Task: estimate the HSE result for BaAgAuGa₂ (Imm2).
Answer: electronic density of states near the Fermi level (within about 0.2 eV) 0.309 states/eV per atom

Q: What does vdW-DF2 give for Be2Zn3S4Se (I-4m2)?
A: The conduction-band effective mass is 0.22 m0.

Task: estimate the OFR2 result for MgSO4 (I-4) (+1% uniaxial strain along [001]).
Answer: energy relative to the unstrained structure 0.062 meV per atom and uniaxial stress σ (positive in tension) 0.100 GPa

Task: estimate the r²SCAN result for ZnInGaTe₂Se₂ (C2).
Answer: average volume per atom 29 Å³/atom